First-principles data

## Zn₃BeTe₄(100) surface (I4̄2m, tetragonal), thickness t = 14.9 Å
r2SCAN+D3(BJ) results
surface energy: 1.07 J/m²

## AlMn₂Cr(110) surface (P4/mmm, tetragonal), thickness t = 8.0 Å
r²SCAN results
remark: doubtful: it includes the strain energy of another functional's geometry
surface energy: 1.51 J/m²

## Pb₂CGe(112̄0) surface (R3m, rhombohedral), thickness t = 6.1 Å
r²SCAN results
surface energy: -0.13 J/m²

## BaHfWN4 (P21/m), (100) surface, 10.8 Å film
LDA results
remark: doubtful: it includes the strain energy of another functional's geometry
surface energy: 1.16 J/m²

## In₄Pd₂YLa(010) surface (Amm2, orthorhombic), thickness t = 4.6 Å
r²SCAN results
surface energy: 1.04 J/m²

## NaP(001) surface (P2₁2₁2₁, orthorhombic), thickness t = 15.1 Å
MACE-MPA-0 (machine-learned potential) results
surface energy: 0.37 J/m²

## rutile HfO₂(001) surface (P4₂/mnm, tetragonal), thickness t = 9.6 Å
PBEsol results
surface energy: 1.89 J/m²

## VP₄(001) surface (C2/m, monoclinic), thickness t = 19.5 Å
r2SCAN+rVV10 results
remark: doubtful: it includes the strain energy of another functional's geometry
surface energy: 1.66 J/m²

## In₂Cd₂O₅(112̄0) surface (R3m, rhombohedral), thickness t = 3.5 Å
MACE-MPA-0 (machine-learned potential) results
surface energy: 0.61 J/m²

## BiMg₅(101̄0) surface (R32, rhombohedral), thickness t = 4.8 Å
HSE03 results
remark: doubtful: it includes the strain energy of another functional's geometry
surface energy: 0.56 J/m²

## Al₂Ni₃(100) surface (Fdd2, orthorhombic), thickness t = 8.4 Å
EAM (force field) results
surface energy: 1.89 J/m²

## SnAg₂BeTe₄(100) surface (I4̄2m, tetragonal), thickness t = 9.1 Å
HSE06 results
remark: doubtful: it includes the strain energy of another functional's geometry
surface energy: 0.43 J/m²

## ordered CdS₀.₇₅Te₀.₂₅(010) surface (Cm, monoclinic), thickness t = 6.4 Å
r2SCAN+rVV10 results
surface energy: 0.46 J/m²

## Sc3Se2S2 (C2/m), (110) surface, 3.5 Å film
WC results
remark: doubtful: it includes the strain energy of another functional's geometry
surface energy: 0.88 J/m²

## Ga₂Mg₃Ba(100) surface (C2/m, monoclinic), thickness t = 7.7 Å
MACE-MPA-0 (machine-learned potential) results
surface energy: 0.54 J/m²

## Pd₃Ca₂(110) surface (Cmce, orthorhombic), thickness t = 9.4 Å
r²SCAN results
surface energy: 1.19 J/m²

## Au5Zn2Al2 (C2/m), (001) surface, 15.5 Å film
HSE12s results
remark: doubtful: it includes the strain energy of another functional's geometry
surface energy: 0.70 J/m²

## Cr₂MnAg₂S₆(010) surface (C2/m, monoclinic), thickness t = 10.2 Å
PET-OMat-S (machine-learned potential) results
surface energy: 0.49 J/m²

## InGaO2 (R-3m), (11-20) surface, 6.0 Å film
HISS results
remark: doubtful: it includes the strain energy of another functional's geometry
surface energy: 1.26 J/m²

## CrTi₂CN₂(010) surface (Immm, orthorhombic), thickness t = 8.3 Å
HISS results
remark: doubtful: it includes the strain energy of another functional's geometry
surface energy: 1.59 J/m²

## Ni3Al (Pmmn), (001) surface, 12.8 Å film
PET-MAD-S 1.6 (machine-learned potential) results
surface energy: 2.18 J/m²

## LaCsSTe(112̄0) surface (R3m, rhombohedral), thickness t = 11.2 Å
PET-MAD-S 1.6 (machine-learned potential) results
surface energy: 0.51 J/m²

## V5Cr4 (I4/mmm), (100) surface, 8.7 Å film
MACE-MPA-0 (machine-learned potential) results
surface energy: 3.48 J/m²

## Sn₂CaRb₂Se₄(100) surface (C2/m, monoclinic), thickness t = 7.7 Å
PBEsol results
surface energy: 0.18 J/m²

## MgGa2GeO6 (C2/c), (010) surface, 10.4 Å film
r2SCAN+D3(BJ) results
surface energy: 1.44 J/m²

## USbSe(100) surface (P4/nmm, tetragonal), thickness t = 4.1 Å
PBEsol results
surface energy: 0.83 J/m²

## Ta2Ni3Zn (P63/mmc), (10-10) surface, 8.4 Å film
AM05 results
remark: doubtful: it includes the strain energy of another functional's geometry
surface energy: 3.15 J/m²

## ordered NbW₀.₈Mo₀.₂(110) surface (P4/mmm, tetragonal), thickness t = 9.1 Å
r²SCAN results
surface energy: 2.83 J/m²

## Pd₃Pt₄(010) surface (Immm, orthorhombic), thickness t = 5.9 Å
PBEsol results
surface energy: 2.12 J/m²

## VTmO₄(100) surface (I4₁/amd, tetragonal), thickness t = 7.1 Å
PBEsol results
surface energy: 0.54 J/m²

## BaAsF(010) surface (C2/m, monoclinic), thickness t = 8.9 Å
r²SCAN results
surface energy: 0.33 J/m²

## Rb4OBr2 (I4/mmm), (100) surface, 5.4 Å film
PBEsol+D3 results
remark: doubtful: it includes the strain energy of another functional's geometry
surface energy: 0.27 J/m²